[r2SCAN+rVV10] ordered WSe1.5Te0.5 (space group P3m1, no. 156), +3% isotropic strain within the (0001) plane: lowest zone-center optical phonon frequency (negative if imaginary) = 21.11 cm^-1
[DFT-PBEsol] Co2 Cu1 Nb3 (space group P-3m1, no. 164), +2% [11-20] uniaxial strain, lateral dimensions fixed: lowest zone-center optical phonon frequency (negative if imaginary) = 105.5 cm^-1
[DFT-PBEsol] Li3 Nb1 O4 (space group I4/mmm, no. 139): lowest zone-center optical phonon frequency (negative if imaginary) = -133.8 cm^-1
[r2SCAN+D3(BJ)] O2 S1 (space group Pmc21, no. 26): lowest zone-center optical phonon frequency (negative if imaginary) = 36.06 cm^-1
[MACE-MPA-0 (machine-learned potential)] Ag1 Ge3 Sr1 (space group I4mm, no. 107): lowest zone-center optical phonon frequency (negative if imaginary) = 55.64 cm^-1
[MACE-MPA-0 (machine-learned potential)] O5 Pr2 S2 Sn2 (space group I4/mmm, no. 139): lowest zone-center optical phonon frequency (negative if imaginary) = 43.24 cm^-1
[DFT-r2SCAN] Cu1 P1 S3 (space group P42/mnm, no. 136), +1.2% uniaxial deformation along [001]: lowest zone-center optical phonon frequency (negative if imaginary) = 42.69 cm^-1, mean electronic dielectric constant ε_∞ = 6.545, long-wavelength index of refraction (isotropic average) = 2.558
[DFT-r2SCAN] F6 Mg1 Ra2 (space group I4/mmm, no. 139), lattice parameters set to Ba2MgF6 values: lowest zone-center optical phonon frequency (negative if imaginary) = 70.38 cm^-1, mean electronic dielectric constant ε_∞ = 2.523, long-wavelength index of refraction (isotropic average) = 1.588, signed birefringence (n_ε − n_ω) = -0.008
[SevenNet-0 (machine-learned potential)] Co1 Mg1 Ru1 Si1 (space group F-43m, no. 216): lowest zone-center optical phonon frequency (negative if imaginary) = 119.6 cm^-1
[PET-OMat-S (machine-learned potential)] half-Heusler HfNiPb: lowest zone-center optical phonon frequency (negative if imaginary) = 136.5 cm^-1, average lattice thermal conductivity at 300 K = 13.43 W/mK, mean phonon thermal conductivity κ_ph at 300 K, excluding phonon-isotope scattering = 13.53 W/mK
[DFT-r2SCAN] Fe2 Nb1 (space group I4/mmm, no. 139): lowest zone-center optical phonon frequency (negative if imaginary) = 195.2 cm^-1
[DFT-PBEsol] C1 Ga1 Lu3 (space group Pm-3m, no. 221): lowest zone-center optical phonon frequency (negative if imaginary) = 73.90 cm^-1